Within DFT-r2SCAN, Hf2IrAl3 (space group P63/mmc) is found to have an elastic stiffness C11 of 278 GPa, an elastic stiffness C12 of 96.7 GPa, an elastic stiffness C13 of 99.5 GPa, an elastic stiffness C33 of 316 GPa and an elastic stiffness C44 of 121 GPa.
Within r2SCAN+rVV10, Ag₂PoSe₃ (space group C2/c) is found to have an atomic volume of 23.2 Å³ per atom.
Ba4CaCu2O6(CO3) (space group Amm2) was studied in DFT-r2SCAN (remark: Its Cu is formally divalent, but has no moment here. Opposed spins weren't tried, and may lie lower and have a far wider gap, so this state and its values may be false), where its me* equals 1.10 m0.
GaRbO₂ (space group I-42d) was studied in DFT-r2SCAN, where its hole effective mass in the ab plane equals 5.1 m0 and its effective hole mass along the crystallographic c axis equals 4.7 m0.
Ga₄Pd₁₃Y₆ (space group Im-3m) was studied in DFT-r2SCAN, where its atomic volume equals 18.5 Å³ per atom.
Pd₅CaB₂ (space group Immm) was studied in DFT-r2SCAN, where its B quadrupolar coupling magnitude equals 0.983 MHz and its highest pure quadrupole resonance frequency of boron equals 0.492 MHz.
Within DFT-r2SCAN, Pd₆NiHf (space group P4/mmm) is found to have a net magnetic moment μ of 0.00 μB per atom.
BiCoLa₄Sb (space group Cmcm) was studied in r2SCAN+rVV10, where its enthalpy of formation equals -0.83 eV atom⁻¹.